Simulation summary

formula; symmetry; system; functional; result; observed
wurtzite GaAs; P63mc; -; r²SCAN; "G-modulus 47 GPa; modulus of elasticity 116 GPa"; "GaAs (F-43m): Young's modulus 117 GPa; GaAs (zincblende, F-43m): shear modulus 48.8 GPa (isotropic polycrystal average)"
hexagonal Li2WN2; P63/mmc; temperature: 300; HSE; lattice thermal conductivity along the c axis at 300 K (BTE, HSE06) 13.79 W/m-K; -
Al5Sb4P; R3m; -; r²SCAN+rVV10; magnetization M 0.00 μB per atom; -
PtSnS4; R-3m; temperature: 300; Boltzmann equation in r²SCAN+rVV10; "direction-averaged lattice thermal conductivity κ_L at 300 K from dispersion-corrected r2SCAN 39.1 W/m-K; minimum principal component of κ_ph(300 K) from the BTE at the r²SCAN level 1.70 W/m-K; lattice thermal conductivity anisotropy ratio κ_max/κ_min at 300 K (BTE, r2SCAN) 34.08; ⟨Γ/ω⟩ (phonon BTE, r2SCAN, 300 K) 0.90 %; fraction of the phonon thermal conductivity carried by interband tunneling at 300 K (r2SCAN BTE) 0.00 %"; -